Simulation summary

| compound | symmetry | system | method | remark | result |
|---|---|---|---|---|---|
| zinc-blende InP | F-43m | interstitial Cr | DD-RSH-CAM | a lower state may be missing; a charge may not be stable; this method missed its lab check on levels | zero-phonon transition energy for electron capture by the q = +2 defect 1.21 eV; Franck-Condon shift d_FC for capture of an electron by a center of charge +2 0.22 eV; mean phonon energy ħω for electron capture at q = +2 32 meV; lower bound on the HR factor for electron capture at charge +2 6.9; classical barrier for nonradiative electron capture in the +2 charge state 1.15 eV; PL peak position for radiative electron capture by the +2 charge state 1.00 eV |
| ZnSe | - | point defect Si_Se | r²SCAN with HSE06 band edges | may be too deep; a charge may not be stable | zero-phonon transition energy for electron capture by the q = +1 defect 1.93 eV; Franck-Condon shift d_FC for capture of an electron by a center of charge +1 0.72 eV; mean phonon energy ħω for electron capture at q = +1 16 meV; lower bound on the HR factor for electron capture at charge +1 45.2; classical barrier for nonradiative electron capture in the +1 charge state 0.51 eV; full width at half maximum of the emission band at 300 K for electron capture at charge +1 0.46 eV |
| ordered InAs₀.₂₅P₀.₇₅ | P-43m, cubic | point defect Ruᵢ, chemically ordered alloy | r²SCAN+rVV10 with HSE06 band edges | a lower state may be missing | 0–0 transition energy for hole capture starting from charge state 0 0.68 eV; structural relaxation energy after a defect of charge 0 captures a hole 0.25 eV; average phonon energy for hole capture in charge state 0 16 meV; lower bound on the Huang–Rhys factor S for hole capture in charge state 0 15.7; classical hole capture barrier from the configuration coordinate diagram (initial charge 0) 0.19 eV; FWHM at 300 K of the luminescence from hole capture by a centre of charge 0 0.27 eV |
| ferroelectric orthorhombic ZrO₂ | - | point defect Asᵢ | r²SCAN with HSE06 band edges | a lower state may be missing | zero-phonon transition energy for electron capture by the q = +2 defect 2.87 eV; Franck-Condon shift d_FC for capture of an electron by a center of charge +2 1.12 eV; full width at half maximum of the emission band at 300 K for electron capture at charge +2 0.67 eV |
| tetragonal perovskite BaTiO₃ | - | point defect Si_Ba | DD-RSH-CAM | the perfect host is probably unstable at 0 K | 0–0 transition energy for hole capture starting from charge state +1 3.61 eV; structural relaxation energy after a defect of charge +1 captures a hole 1.60 eV; average phonon energy for hole capture in charge state +1 67 meV; lower bound on the Huang–Rhys factor S for hole capture in charge state +1 24.0; classical hole capture barrier from the configuration coordinate diagram (initial charge +1) 0.63 eV; PL band maximum ħω_max for radiative capture of a VBM hole in charge state +1 2.01 eV |
| 4H-SiC | P6₃mc, hexagonal | point defect Sr_Si, site 2a, first coordination shell 4 × C, average site–C distance 1.88 Å | DD-RSH-CAM | - | 0–0 transition energy for hole capture starting from charge state -2 1.95 eV; structural relaxation energy after a defect of charge -2 captures a hole 0.43 eV; average phonon energy for hole capture in charge state -2 66 meV; lower bound on the Huang–Rhys factor S for hole capture in charge state -2 6.6; classical hole capture barrier from the configuration coordinate diagram (initial charge -2) 1.33 eV; PL band maximum ħω_max for radiative capture of a VBM hole in charge state -2 1.52 eV |
| tetragonal PbTiO₃ | P4mm, tetragonal | point defect Cᵢ | DD-RSH-CAM | a lower state may be missing; this method missed its lab check on levels | 0–0 transition energy for hole capture starting from charge state +3 2.46 eV; structural relaxation energy after a defect of charge +3 captures a hole 1.20 eV; average phonon energy for hole capture in charge state +3 88 meV; lower bound on the Huang–Rhys factor S for hole capture in charge state +3 13.5; classical hole capture barrier from the configuration coordinate diagram (initial charge +3) 0.33 eV; PL band maximum ħω_max for radiative capture of a VBM hole in charge state +3 1.26 eV |
| ordered In₀.₁₂₅Al₀.₈₇₅N | Cm, monoclinic | point defect Mg_Al, ordered-alloy cell, site 2a, N coordination number 4, mean interatomic distance to these N atoms 1.91 Å | DD-RSH-CAM | this method missed its lab check on levels | zero-phonon transition energy for electron capture by the q = 0 defect 4.10 eV; Franck-Condon shift d_FC for capture of an electron by a center of charge 0 0.69 eV; mean phonon energy ħω for electron capture at q = 0 68 meV; lower bound on the HR factor for electron capture at charge 0 10.2; classical barrier for nonradiative electron capture in the 0 charge state 4.19 eV; PL peak position for radiative electron capture by the 0 charge state 3.41 eV |
| β-Si₃N₄ | - | point defect Cr_Si | HSE06 hybrid DFT | this method missed its lab check on levels | zero-phonon transition energy for electron capture by the q = 0 defect 3.22 eV; Franck-Condon shift d_FC for capture of an electron by a center of charge 0 0.88 eV; mean phonon energy ħω for electron capture at q = 0 110 meV; lower bound on the HR factor for electron capture at charge 0 8.0; classical barrier for nonradiative electron capture in the 0 charge state 1.56 eV; PL peak position for radiative electron capture by the 0 charge state 2.34 eV |
| rutile TiO2 | P42/mnm | interstitial P | r²SCAN with HSE06 band edges + a polaron self-interaction correction | a lower state may be missing; an unsure finite-size correction | 0–0 transition energy for hole capture starting from charge state +4 3.18 eV; structural relaxation energy after a defect of charge +4 captures a hole 0.71 eV; average phonon energy for hole capture in charge state +4 83 meV; lower bound on the Huang–Rhys factor S for hole capture in charge state +4 8.6; classical hole capture barrier from the configuration coordinate diagram (initial charge +4) 2.16 eV; FWHM at 300 K of the luminescence from hole capture by a centre of charge +4 0.59 eV |
| 2H-WSe₂ | P6₃/mmc, hexagonal | point defect Na_W | r²SCAN+rVV10 with HSE06 band edges | - | 0–0 transition energy for hole capture starting from charge state -2 0.94 eV; structural relaxation energy after a defect of charge -2 captures a hole 0.06 eV; FWHM at 300 K of the luminescence from hole capture by a centre of charge -2 0.13 eV |
| tetragonal MgF₂ | - | point defect As_Mg | DD-RSH-CAM | - | 0–0 transition energy for hole capture starting from charge state 0 9.05 eV; structural relaxation energy after a defect of charge 0 captures a hole 2.76 eV; average phonon energy for hole capture in charge state 0 46 meV; lower bound on the Huang–Rhys factor S for hole capture in charge state 0 59.6; classical hole capture barrier from the configuration coordinate diagram (initial charge 0) 3.57 eV; PL band maximum ħω_max for radiative capture of a VBM hole in charge state 0 6.28 eV |